r²SCAN run on low-density amorphous structure of InGaZnO4 at 5.24 grams per cubic centimetre, O atom (bonded to 1 In, 1 Ga and 1 Zn at 1.84 to 2.11 Å), defect-free, quenched sample 4 (remark: such values missed their lab check; a learned potential made the glass) finished: ¹⁷O C_Q = 5.85 MHz, η (EFG) = 0.10